DFT results

Crystal; System; Theory; Remark; Molecular adsorption energy (negative if bound) [eV]
amorphous SiO2 with 4.1 OH/nm²; "MoOCl4 adsorbed on a full inhibitor layer of (dimethylamino)trimethylsilane (bound by SiMe3(NMe2) + H* → SiC3H9* + C2H7N; 2.8 per nm²), 1.45 nm² of surface per supercell"; optB88-vdW//r2SCAN+rVV10; "not checked against measurements; one patch of a glass that a learned potential made; the slab has a lower form"; -0.68